{"compound": "Mo", "space_group": "Im-3m", "system": "in compression along [100], other stresses relaxed", "method": "r²SCAN", "shortest Mo-Mo distance (among the unstrained crystal's neighbours, at the highest stress) [Å]": 2.71, "longest Mo-Mo distance (among the unstrained crystal's neighbours, at the highest stress) [Å]": 3.27}
{"compound": "(22-43) TB in MoP (WC structure)", "method": "r²SCAN", "shortest Mo-Mo distance [Å]": 2.73, "shortest Mo-P distance [Å]": 2.36, "shortest P-P distance [Å]": 2.42}